Calculated properties

Calculations on 1T-PtSe<sub>2</sub> (No. 164) (strained +3.38% in shear between [1-100] and [11-20]) with LAK yield a density of states within about 0.2 eV of the Fermi level of 0.101 states/eV per atom.